DFT results

Within r2SCAN, a Zn atom (bonded to 4 O; 1.80 Å from the defect) at an O vacancy (charge +2; the missing O was bonded to 2 In and 2 Zn; nearest metals Zn at 1.8 Å, Zn at 2.1 Å, In at 2.3 Å, In at 2.7 Å and Ga at 3.3 Å) in amorphous oxide with a metal composition of In:Ga:Zn = 2:1:1 (remark: not checked against measurements; a learned potential made the glass; includes a lasting rearrangement of the glass; without the cell's charged background, about 0.2 eV higher per unit of positive charge; with the core hole its sign may differ) is found to have a Zn 1s binding energy shift in the initial-state approximation, relative to the Zn mean in the pristine film of 0.40 eV and an initial-state Zn 1s core-level shift (CLS) from the same atom's binding energy in the pristine structure of -0.07 eV. the aqueous cleavage of the Si-N bond of Si(NH2)3-NHSiH3 (a cluster model of silicon nitride) by water (helped by NH3) (3 further explicit waters, etchant at 1 mol/L, associative path) was studied in ωB97M-V/C-PCM//B3LYP-D4 (remark: this method missed its lab check; ωB97M-V's Si-N barriers are far below those from measured etch rates), where its Gibbs free energy barrier at 25 °C (largest rise from the reactants or any preceding minimum) equals 88.0 kJ/mol and its log10 k (Eyring, per bond, k in s⁻¹, 25 °C, 1 M etchant) equals -2.6.